Computed values

In3Al3As5Sb in Cm; PET-OMAD-S (machine-learned potential); average volume per atom 26 Å3/atom